Computed values

| formula | case | theory | remark | result |
|---|---|---|---|---|
| ZnO(10-10)-supported Fe_2 (clean surface, wurtzite phase) | energetically best arrangement flat on the substrate | r²SCAN+rVV10 | - | shortest Fe-Fe distance in the cluster 2.84 Å; shortest distance to a surface O atom 1.99 Å; Bader net charge on the supported cluster (positive = electron-deficient) 1.39 e; net spin magnetisation of the cluster by Hirshfeld partitioning 6.7 μB; adhesion energy relative to the free cluster frozen in its supported geometry (positive = bound) 4.49 eV |
| 5-atom iron cluster on the (0001) surface of titanium | most stable three-dimensional or standing geometry | PBEsol | includes a change of the slab's own moment; the program warned about an electronic state; the slab's magnetism may be an artefact; its magnetic state differs between methods | shortest Fe-Fe distance in the cluster 2.22 Å; shortest distance to a surface Ti atom 2.20 Å; net spin magnetisation of the cluster by Hirshfeld partitioning 7.3 μB; adhesion energy relative to the free cluster frozen in its supported geometry (positive = bound) 13.78 eV |